According to HSE06-D3(BJ)//r²SCAN+rVV10, the reaction N-[C2H6ClSi]* + MoCl5 → N-MoCl4* + [C2H6ClSi]Cl at a full inhibitor layer of dichlorodimethylsilane (bound by SiMe2Cl2 + H* → SiC2H6Cl* + HCl; 2.6 per nm²) on a-Si3N4 surface bearing 4.3 NH2 groups and 4.3 NH groups per nm² (1.16 nm² periodic slab model) (remark: not checked against measurements; from a constrained structure, not a true saddle; its edge-sharing tetrahedra may be unusually reactive; one patch of a glass that a learned potential made; the slab has a lower form) has a transition-state energy (relative to the separated reactants) of 2.88 eV.

According to r²SCAN+rVV10, the reaction Ge (second layer) + Si (top layer) → Ge (top layer) + Si (second layer) (direct exchange between the top two layers; the two bonded atoms swap places directly, with no adatom or vacancy to help) on H-covered Si(001)-2×1, strained by −3.0% in its plane (2.22 nm² cell) (remark: not checked against measurements) has a reaction energy of 0.09 eV.

According to ωB97M-V//ωB97X-D3(BJ), the gas-phase dissociation MoOCl(OiPr)⁻ → MoO(OiPr)⁻ + Cl (remark: not checked against measurements) has a dissociation energy at 0 K of 4.91 eV.

According to B3LYP-D4/C-PCM, the wet-etch step in which HF in water breaks the Ge-O bond of the GeO2 cluster model GeCl2(OH)-OGeH3 (3 extra explicit H2O, [etchant] = 1 M, associative pathway) (remark: this method missed its lab check; the vibrations don't confirm a saddle) has a Gibbs energy rise at 25 °C (between the two points that set ωB97M-V's barrier) of 43.2 kJ/mol.

According to PBEsol + Boltzmann transport, Pnma Rh2Si(010) under a thin melt-quenched SiO2 layer (layer of 37 atoms per nm², mean of 2 samples, 80 Å² surface cell) (remark: the same calculation in r2SCAN missed its lab check on pure metals; a learned potential made the layer; a wider cell would probably scatter more) has a diffuseness 1 - p of electron scattering (share of drift momentum lost, 0 if specular) of 0.646, an added resistivity times thickness per surface of a thick film (averaged over current directions) of 14.68 μΩ cm nm, an added resistivity times thickness per surface of a thick film (current along [100]) of 19.58 μΩ cm nm and an added resistivity times thickness per surface of a thick film (current along [001]) of 9.79 μΩ cm nm.

At the rev-vdW-DF2 on r²SCAN+rVV10 geometries level, one triplet O2 molecule in hydrogenated amorphous silicon carbon nitride (SiCN:H) with 21 at.% H (model composition Si46N32C26H28) (site: bottleneck of one cell, ring atoms: 8 Si, 4 C, 4 N, center to nearest atom of undisturbed glass: 1.68 Å, closest contact: O–H 1.87 Å) (remark: not checked against measurements; the glass is a bond-switching model; the search can miss sites where the gas takes an electron or reacts; for the intact gas, which may also react with the glass) shows a barrier to permeation (highest point of the easiest path through the glass, relative to the free gas) of 1.16 eV and a barrier to diffusion (highest point of the easiest path through the glass, relative to the lowest site) of 1.47 eV.

According to rev-vdW-DF2, Al(N(CH3)2)2(dmap) adsorbed on Al/Ni-terminated NiAl(110) (dmap: 1-dimethylamino-2-propoxide) (remark: this method missed its lab check) has an adsorption energy (negative if bound) of -2.52 eV and a formation energy (against Al(s), CH4(g), H2O(g), NH3(g) and H2(g)) of 3.79 eV.

According to PBEsol on rescaled r²SCAN geometries (VASP), beryllium on a gallium site at a coherent twin boundary (CTB) on (111) in gallium monoarsenide (GaAs) (F-43m) (rotation twin, q = -1) (remark: not checked against measurements; uncertain by about 0.005 eV from the potential step across the fault) has a segregation energy (on the site nearest the fault plane, negative if bound, from the side of the polar fault on which the guest's energy is lower) of 0.031 eV and a segregation energy (on the lowest site near the fault, negative if bound, from the side of the polar fault on which the guest's energy is lower) of -0.001 eV.